Q: What does LAK on r2SCAN geometries give for an O atom (bonded to 1 In and 2 Ga; to 2 In and 2 Ga without the defect; 3.48 Å from the defect) at interstitial H (charge +1; as a hydroxyl; nearest metals Ga at 2.5 Å, In at 2.6 Å, Ga at 2.7 Å, In at 2.9 Å and Ga at 2.9 Å) in amorphous oxide with a metal composition of In:Ga:Zn = 2:3:1 (remark: such values missed their lab check; a learned potential made the glass)?
A: The ¹⁷O quadrupole coupling constant (C_Q) is -2.46 MHz.

Task: estimate the HSE06 on r2SCAN geometries result for an O atom (bonded to 1 In and 2 Ga; 2.67 Å from the defect) at an O vacancy holding one H (charge +1; as H on metal; the missing O was bonded to 3 Ga; nearest metals Ga at 1.8 Å, Ga at 1.9 Å, Ga at 2.2 Å, Ga at 3.6 Å and Ga at 3.8 Å) in In-Ga-O in the amorphous phase (In:Ga at. ratio 1:5) (remark: such values missed their lab check; a learned potential made the glass).
Answer: ¹⁷O quadrupole coupling constant (C_Q) -5.81 MHz

Task: estimate the LAK on r2SCAN geometries result for an O atom (bonded to 1 In and 2 Zn; 3.38 Å from the defect) at an O vacancy (charge +2; the missing O was bonded to 1 In and 3 Zn; nearest metals Zn at 2.0 Å, Zn at 2.5 Å, In at 2.5 Å, Zn at 2.9 Å and Zn at 3.2 Å) in amorphous InGaZnO4 with a low mass density of 4.75 g cm⁻³ (remark: such values missed their lab check; a learned potential made the glass).
Answer: ¹⁷O quadrupole coupling constant (C_Q) 4.80 MHz

Task: estimate the HSE06 on r2SCAN geometries result for an O atom (of a hydroxyl; neighbours Ga at 1.94 Å (which has 5 O), Ga at 2.03 Å (6 O), Zn at 2.10 Å (4 O); H at 0.973 Å; 0.97 Å from the defect) at interstitial H (charge +1; as a hydroxyl; nearest metals Ga at 2.5 Å, Zn at 2.6 Å, Zn at 2.7 Å, Ga at 2.8 Å and Zn at 3.0 Å) in Ga-Zn-O in the amorphous phase (Ga:Zn at. ratio 1:2) (remark: such values missed their lab check; a learned potential made the glass; includes a lasting rearrangement of the glass).
Answer: ¹⁷O quadrupole coupling constant (C_Q) -6.93 MHz and electric field gradient asymmetry parameter 0.45

Task: estimate the LAK on r2SCAN geometries result for an O atom (bonded to 1 Ga and 3 Zn; 3.38 Å from the defect) at interstitial H (charge -1; as H on metal; nearest metals Zn at 1.6 Å, Ga at 1.9 Å, Ga at 2.7 Å, Zn at 2.7 Å and Zn at 3.6 Å) in amorphous In-Ga-Zn oxide (In:Ga:Zn = 1:3:2) (remark: such values missed their lab check; a learned potential made the glass; usually not the lowest form at this charge).
Answer: ¹⁷O quadrupole coupling constant (C_Q) -1.89 MHz

Task: estimate the r2SCAN with semicore states result for an O atom (bonded to 4 In at 2.12 to 2.21 Å) in In-Zn-O in the amorphous phase (In:Zn at. ratio 2:1) (defect-free, quenched sample 3) (remark: such values missed their lab check; a learned potential made the glass).
Answer: ¹⁷O quadrupole coupling constant (C_Q) 1.78 MHz

Q: What does LAK on r2SCAN geometries give for an O atom (bonded to 1 In and 2 Ga at 1.83 to 2.17 Å) in In-Ga-O in the amorphous phase (In:Ga at. ratio 2:1) (defect-free, quenched sample 8) (remark: such values missed their lab check; a learned potential made the glass)?
A: The ¹⁷O quadrupole coupling constant (C_Q) is 5.92 MHz.

Task: estimate the r2SCAN meta-GGA result for an O atom (bonded to 2 Ga and 1 Zn; 3.29 Å from the defect) at interstitial H (charge +1; as a hydroxyl; nearest metals Ga at 2.4 Å, Zn at 2.6 Å, Zn at 2.6 Å, Ga at 2.8 Å and Zn at 3.1 Å) in amorphous oxide with a metal composition of In:Ga:Zn = 1:3:6 (remark: such values missed their lab check; a learned potential made the glass).
Answer: ¹⁷O quadrupole coupling constant (C_Q) 6.14 MHz and electric field gradient asymmetry parameter 0.14

Q: What does r2SCAN meta-GGA give for an O atom (bonded to 1 Ga and 2 Zn; 3.35 Å from the defect) at interstitial H (charge +1; as a hydroxyl; nearest metals Ga at 2.4 Å, Zn at 2.5 Å, Ga at 2.6 Å, Ga at 3.0 Å and Ga at 3.1 Å) in amorphous Ga-Zn oxide (Ga:Zn = 2:1) (remark: such values missed their lab check; a learned potential made the glass; the sign means little, as η is near 1)?
A: The ¹⁷O quadrupole coupling constant (C_Q) is 4.89 MHz and the electric field gradient asymmetry parameter is 0.97.

Task: estimate the r2SCAN meta-GGA result for an O atom (bonded to 3 In and 1 Ga; 3.24 Å from the defect) at an O vacancy (charge +2; the missing O was bonded to 3 In; nearest metals In at 2.0 Å, In at 2.3 Å, In at 2.4 Å, Ga at 3.1 Å and Ga at 3.4 Å) in amorphous oxide with a metal composition of In:Ga:Zn = 3:2:1 (remark: such values missed their lab check; a learned potential made the glass).
Answer: ¹⁷O quadrupole coupling constant (C_Q) 5.21 MHz and electric field gradient asymmetry parameter 0.29

Q: What does LAK on r2SCAN geometries give for an O atom (bonded to 4 In at 2.14 to 2.39 Å) in In-Zn-O in the amorphous phase (In:Zn at. ratio 5:1) (defect-free, quenched sample 5) (remark: such values missed their lab check; a learned potential made the glass)?
A: The ¹⁷O quadrupole coupling constant (C_Q) is 1.27 MHz.

Q: What does HSE06 on r2SCAN geometries give for an O atom (bonded to 4 In; 2.74 Å from the defect) at an O vacancy with one H 3.8 Å away (charge -1; as H on metal; the missing O was bonded to 3 In; the metals nearest to the vacant site are In at 1.8 Å, In at 1.9 Å, In at 2.2 Å, In at 3.5 Å and In at 3.5 Å) in glassy In2O3 (remark: such values missed their lab check; a learned potential made the glass; it may ionize in a larger cell; metals trap two of the electrons, and in HSE06 such forms are almost never as stable as charge +1)?
A: The ¹⁷O quadrupole coupling constant (C_Q) is -2.86 MHz.